Co2Ta in Fd-3m, #227, Hf dopant on a Ta site, substitution level 1/8 by LDA (remark: doubtful) -> M_tot per cell 4.22 μB
zinc tungstate in P2/c, #13, Re dopant on a W site, substitution level 1/4 by PBEsol -> M_tot per cell 1 μB
alpha-NiMoO4 in C2/m, Pt substituting for Mo (site 1 of 2), 1 in 4 by LDA+U -> M_tot per cell 8 μB, maximum spin magnetic moment on a single atom 1.678 μB
CoEu2S2Te2O14 in P-1, #2, Cl dopant on an O site (site 7 of 7), substitution level 1/28 by PBEsol (remark: doubtful) -> M_tot per cell 30.62 μB, maximum spin magnetic moment on a single atom 6.352 μB
CuPS3 in P4_2/mnm, #136, Pt dopant on a Cu site, 12.5% Pt doping by HSE03 -> M_tot per cell 1 μB, maximum spin magnetic moment on a single atom 0.394 μB
CaWO4 in I41/a, Hf substituting for Ca, 25% Hf by PBEsol (remark: doubtful: the moment doesn't fit the electron count, so bands are partly filled on this k-mesh) -> M_tot per cell 0.890 μB, maximum spin magnetic moment on a single atom 0.393 μB
Rb2ScInCl6 in R-3, neutral H interstitial, 30-atom cell by WC -> M_tot per cell 1 μB, maximum spin magnetic moment on a single atom 0.559 μB
cobalt orthotitanate in Imma, #74, Ta dopant on a Ti site, substitution level 1/4 by BLYP (remark: not the ground state) -> M_tot per cell 23 μB, maximum spin magnetic moment on a single atom 2.494 μB
VSe5, Nb dopant on a vanadium site in a sheet, substitution level 1/6 by HSE06 -> M_tot per cell 3.928 μB, maximum spin magnetic moment on a single atom 1.419 μB
Zn2HfO4 in Pbam, Ta substituting for Hf, 1 in 4 by LDA (remark: doubtful: the moment doesn't fit the electron count, so bands are partly filled on this k-mesh) -> M_tot per cell 0.562 μB, maximum spin magnetic moment on a single atom 0.403 μB
cubic lanthana in Ia-3, #206, Ta dopant on a La site (site 1 of 2), substitution level 1/16 by r2SCAN -> M_tot per cell 1.926 μB, maximum spin magnetic moment on a single atom 0.041 μB
AsS2 in P2_1, #4, Ru dopant on a S site (site 8 of 8), substitution level 1/16 by LDA (remark: doubtful) -> M_tot per cell 0.162 μB, maximum spin magnetic moment on a single atom 0.184 μB